Simulation summary

We ran HSE06-D3(BJ)//r²SCAN+rVV10 on the etch step (*Si)3Si• + CF4(g) → (*Si)3SiF + CF3(g) (the dangling bond taking F from CF4) on Si(111) with every top Si atom bearing a single F (periodic surface cell, 1.15 nm² in area) (remark: not checked against measurements) and found that its energy of adsorption before the reaction step (negative if bound) is -0.12 eV, its E_rxn, isolated reactants to isolated products is -0.04 eV, its reaction energy before product desorption, relative to the separated reactants is -0.15 eV and its desorption energy of the gaseous reaction product is 0.11 eV.

We ran transition-state theory on HSE06-D3(BJ)//r²SCAN+rVV10 on the reaction [C2H3O2]* + MoCl5 → Cl* + [C2H3O2]MoCl4 at a full inhibitor layer of acetic acid (bound by AcOH + OH* → C2H3O2* + H2O; 0.7 per nm²) on SiOCH model surface of methylated a-SiO₂ (2.8 Si-CH₃/nm², 1.4 OH/nm²) (1.45 nm² supercell, gas pressure 10 Pa) (remark: not checked against measurements; from a constrained structure, not a true saddle; one patch of a glass that a learned potential made; the slab may have a lower form; with estimated vibrations) and found that its Arrhenius activation energy at 400 °C, relative to the adsorbed state is 1.27 eV, its log10 of the first-order rate constant for reaction of the adsorbed species, in s⁻¹, at 400 °C is 2.3, its lg(k_rev/s⁻¹), T = 400 °C is 5.5 and its log10 of the reaction probability per surface collision at 400 °C is -10.4.

We ran ωB97M-V//ωB97X-D3(BJ) on the gas-phase dissociative ionization e⁻ + BMe(OH)2 → BMe(OH) + OH⁺ + 2 e⁻ (remark: not checked against measurements) and found that its thermochemical reaction threshold ΔE(0 K) is 19.33 eV.

We ran HSE06 at r²SCAN's lattice on the B_Si–Hᵢ complex in β-Si₃N₄ (charge 0, C1 symmetry, local vibrational mode: the 2nd highest of 4, a bend or wag of H across its bond to N) and found that its harmonic wavenumber is 1225 1/cm.

When CH₃CH₂CH₃* → CH₃CH₂CH₂* + H* on Cu(111) is calculated with optB88-vdW//rev-vdW-DF2 (remark: the same calculation in rev-vdW-DF2 missed its lab check), the E_TS − E_IS, with the adsorbed reactant as initial state is 1.58 eV and the apparent activation energy relative to the gas-phase reactant is 1.20 eV.

When gaseous AlMe(CH2tBu) (name: methyl(neopentyl)aluminium) is calculated with ωB97M-V//ωB97X-D3(BJ) (remark: not checked against measurements), the adiabatic ionisation energy is 5.57 eV.

When the gas-phase dissociation SiH2FCl⁻ → SiH2Cl + F⁻ is calculated with ωB97M-V//ωB97X-D3(BJ) (remark: not checked against measurements; the ion is at best metastable), the energy of dissociation at 0 K is 3.06 eV.

When an isolated neutral Ti–Ge atom pair (state: lowest found, energy reference: free atoms) is calculated with scalar-relativistic PBE0 (remark: not checked against measurements), the potential energy of interaction with the atoms 2 Å apart is -0.684 eV and the potential energy of interaction with the atoms 2.2 Å apart is -1.692 eV.

We ran rev-vdW-DF2 on the decomposition step of surface-bound cyclic C(CH₂CH₃)CHCH(O)CHCH to cyclic C(CHCH₃)CHCH(O)CHCH plus adsorbed H on Ru(101̄1) and found that its breaking C-H bond distance at the TS is 1.42 Å, its magnitude of the imaginary vibrational wavenumber at the saddle point, slab kept rigid is 638 1/cm, its q_Bader(ads) at the TS is -0.95 e and its zero-point vibrational energy correction to the forward reaction barrier is -0.13 eV.

We ran r²SCAN+rVV10 on wurtzite AlN co-doped with Ca (16.7% of cation sites) and Ti (16.7% of cation sites) ((0001) film, +2% biaxial strain, one Al₃₂Ca₈Ti₈N₄₈ SQS, single-domain) (remark: this method missed its lab check) and found that its substrate-clamped piezoelectric constant d33,f in the out-of-plane direction is 9.43 pm/V.

We ran PBE0-D3(BJ)/SMD//B3LYP-D4 on H₃PO₄-assisted hydrolysis of the Si–Ge bond in the SiGe cluster model SiH₂(GeH₃)-GeH₃ in aqueous solution (reactants plus 3 explicit H2O, etchant conc. 1 M, direct non-adduct route) (remark: this method missed its lab check; the change with temperature is unreliable; ωB97M-V's barriers for Ge and SiGe are far above those from measured etch rates) and found that its common logarithm of the transition-state theory (TST) rate per bond per second in 1 molar etchant at 80 °C is -8.6 and its common logarithm of the transition-state theory (TST) rate per bond per second in 1 molar etchant at 160 °C is -6.4.

When the point defect V_Al in Al₃Zr in Pm3̄m, cubic is calculated with DFT-r2SCAN (remark: this method missed its lab check on diffusion in compounds), the defect formation energy (effective), E_f^eff, for the on-stoichiometry crystal at 300 °C is 0.66 eV.

When the band of the bend of OH bonded to two Hf (the highest in wavenumber of 5 such; one mode per cell) on HfO₂ (amorphous, surface OH: 6.7 nm⁻²) (computational cell 1.2 nm² in area) is calculated with r²SCAN+rVV10 (remark: not checked against measurements; one small patch, and a learned potential made the glass), the absolute IR intensity A per cell (E-field perpendicular to the surface) is 3.2 km/mol.

We ran r²SCAN+rVV10 on rescaled rev-vdW-DF2 geometries on Sb_Si in WSi₂(112) (tetragonal phase, Si termination, depth 2.5 Å) (remark: the same calculation in rev-vdW-DF2 missed its lab check on pure metals; metastable, as a structure with a displaced host atom lies lower) and found that its ΔE_sub (Sb from SbH₃(g) − 3/2 H₂(g), Si to Si(s)) is 1.02 eV and its energy change on moving the impurity to this site from an equivalent site 4.4 Å below the surface is 0.29 eV.

We ran transition-state theory on HSE06-D3(BJ)//r²SCAN+rVV10 on the reaction GeH2* → Ge* + H2(g) (elimination from an adsorbed fragment; the group's H leaves with one of its own H atoms) bridging neighbouring atoms of two dimers in one row (Ge and Ge) on otherwise clean 1 ML Ge/Si(001)-(2×1) (slab model with a 2.36 nm² lateral cell) (remark: not checked against measurements; other bonds change too; the surface rearranged as it relaxed) and found that its log10 of the rate constant in s⁻¹ at 400 °C is 5.0, its log10 of the rate constant in s⁻¹ at 600 °C is 7.0, its log10 of the rate constant in s⁻¹ at 800 °C is 8.2 and its log10 of the rate constant in s⁻¹ at 1000 °C is 9.0.

When shear displacement of 1/6[112̄] across the (111) slip plane in Pt in Fm3̄m, cubic (3% out-of-plane tensile strain, with work against the resulting constant stress counted in the energy) is calculated with LDA on r²SCAN geometries (remark: not checked against measurements), the γ-surface energy at the full slip vector, atoms relaxed only perpendicular to the slip plane is 266 mJ/m².

When an O atom (bonded to 3 In and 1 Ga; 3.05 Å from the defect) at interstitial H (charge -1; as a hydroxyl; nearest metals Ga at 2.4 Å, Zn at 2.5 Å, In at 2.5 Å, Zn at 3.0 Å and In at 3.0 Å) in low-density amorphous InGaZnO₄ (4.75 g/cm³) is calculated with DFT-r2SCAN (remark: not checked against measurements; a learned potential made the glass; it may ionize in a larger cell; metals trap two of the electrons, and in HSE06 such forms are almost never as stable as charge +1; without the cell's charged background, about 0.2 eV higher per unit of positive charge; with the core hole its sign may differ), the initial-state oxygen 1s core-electron binding energy minus its mean value in the film without defects is 0.48 eV and the initial-state contribution to the O 1s binding energy shift, referenced to the same atom with no defect present is 0.15 eV.

When O vacancy with added F near the amorphous HfO₂/amorphous SiO₂ interface (0.3 Å from interface 1 on the amorphous HfO₂ side) is calculated with DFT-HSE06 (remark: one site in one model), the total spin magnetic moment (q = 0) is 1 Bohr magnetons, the closest-neighbor bond length of the F atom, to Hf, charge state 0 is 2.074 Å, the intrinsic atomic orbital (IAO) partial charge of F in charge state 0 is -0.49 e and the Hirshfeld spin population of the most spin-polarized atom, Si, charge state 0 is 0.52 Bohr magnetons.

We ran B2GP-PLYP-D3(BJ)//ωB97X-D3(BJ) on the gas-phase dissociation InMe(OMe)2 → In(OMe)2 + CH3 (remark: not checked against measurements) and found that its bond dissociation energy at 0 K is 2.54 eV.

We ran binary-encounter-Bethe (BEB) theory on Hartree-Fock orbitals with an ωB97M-V threshold on gaseous GeF(dmamp) (name: (1-dimethylamino-2-methyl-2-propoxo)fluorogermanium) (remark: not checked against measurements) and found that its maximum total ionisation cross section by electron impact is 22.0 Å² and its electron energy at the ionization cross section maximum is 82 eV.

When an O atom (bonded to 3 In; 3.83 Å from the defect) at interstitial H (charge -1; as a hydroxyl; nearest metals Ga at 2.4 Å, In at 2.8 Å, In at 3.0 Å, In at 3.1 Å and In at 3.1 Å) in amorphous In-Ga-Zn oxide (In:Ga:Zn = 10:1:1) is calculated with DFT-r2SCAN (remark: such values missed their lab check; a learned potential made the glass; metals trap two of the electrons, and in HSE06 such forms are almost never as stable as charge +1; includes a lasting rearrangement of the glass), the ¹⁷O quadrupole coupling constant (C_Q) is 5.31 MHz and the electric-field-gradient (EFG) asymmetry η is 0.24.

When the reaction AlH3(N(CH3)3)* → AlH2(N(CH3)3)* + H* on Al-terminated θ-CuAl2(001) precovered with 8.2 Cl per nm² (1.46 nm² cell) is calculated with harmonic transition-state theory on rev-vdW-DF2 (remark: this method missed its lab check on clean surfaces' barriers; the surface itself rearranges; the saddle has no imaginary mode on a rigid slab; the layer rearranges into a higher form than its reference, and a lower one may exist; may be too fast, as any rise to the separated fragments isn't counted), the decadic logarithm of the forward rate coefficient in s⁻¹ at 200 °C is 7.0, the decadic logarithm of the forward rate coefficient in s⁻¹ at 300 °C is 8.1 and the decadic logarithm of the forward rate coefficient in s⁻¹ at 400 °C is 8.8.

We ran DFT-HSE06 on the Oᵢ–Oᵢ complex in sapphire (Al₂O₃) (charge -1, spin 1/2, about C1 symmetry, nucleus: Al with 7 O at 1.89 to 2.17 Å, 1.91 Å from the atom with the most spin) (remark: this charge is never the stable one; the isotropic part lacks core polarization) and found that its smallest-magnitude principal value of the ²⁷Al hyperfine tensor is -38.7 MHz, its intermediate-magnitude principal value of the ²⁷Al hyperfine tensor is -40.6 MHz and its largest-magnitude principal value of the ²⁷Al hyperfine tensor is -42.2 MHz.

When LaTe₃ in Cmcm, orthorhombic (r2SCAN-relaxed structure, a < c < b) is calculated with PBEsol + Boltzmann transport with a constant mean free path (remark: not checked against measurements; without dispersion, so weakly bound layers or chains may lie too far apart), the three-axis-averaged transverse orbital Δρ/ρ(0) at Bℓ = 100 T nm (ℓ the mean free path) is 1.8 %, the three-axis-averaged transverse orbital Δρ/ρ(0) at Bℓ = 1000 T nm (ℓ the mean free path) is 92 %, the longitudinal Lorentz-force magnetoresistance Δρ/ρ_0 (three-axis mean, B × mean free path = 100 T nm) is 0.63 % and the longitudinal Lorentz-force magnetoresistance Δρ/ρ_0 (three-axis mean, B × mean free path = 1000 T nm) is 14 %.